| compound | space group | theory | calculated band gap [eV] |
|---|---|---|---|
| In2Tl2Al3P7 | R3m | hybrid DFT (HSE06) | 0.92 |